Simulation summary

ThAg2 [P6/mmm]
functional: r2SCAN
energy of formation: -0.16 eV/atom